Calculated properties

The (110) surface of MgFeIr2 (Fm-3m) was studied in PET-MAD, on structures that it relaxed and DFT didn't (remark: on (110), next to Fe, Ir and Mg), where its machine-learned force field (MLFF) energy of side-by-side N2 dissociation products at MLFF-optimized geometries equals 0.02 eV.

Within PET-MAD, on structures that it relaxed and DFT didn't, Al11Zn10Cu2Pd24Ta(11-20) (No. 164) (remark: on the TaPd12Cu2Zn4Al5 side of (11−20), next to Al, Pd, Ta and Zn) is found to have a machine-learned force field (MLFF) energy of side-by-side N2 dissociation products at MLFF-optimized geometries of -1.26 eV.